First-principles data

Crystal & Space group & System & Theory & Remark & Isotropic ¹³⁹La hyperfine coupling a [MHz] & Axial ¹³⁹La hyperfine coupling b (A∥ = a + 2b) [MHz] \\
\hline
hexagonal La2O3 & P-3m1 & Y–Sr complex (Y(La)–Sr(La)), charge 0, spin 1/2, about C1 symmetry, nucleus: La with 7 O at 2.32 to 2.79 Å, 4.77 Å from the atom with the most spin & DD-PBE0 on HSE06 geometries & a lower, rearranged state exists; the isotropic part lacks core polarization & 8.86 & 4.87 \\